DFT results

According to PBEsol, hexagonal Sc6ZnTe2 (P-62m) has a formation enthalpy of -0.68 eV/atom.
At the AM05 level, tetragonal Cr2Co5Ni (I4/mmm) (remark: doubtful: it includes the strain energy of another functional's geometry) shows a formation enthalpy of 0.18 eV/atom.
According to r2SCAN, trigonal PbMg2Se2Te (P3m1) has a formation enthalpy of -1.03 eV/atom.
At the MACE-MPA-0 (machine-learned potential) level, trigonal RuAg2Cu3 (P3m1) shows a formation enthalpy of 0.23 eV/atom.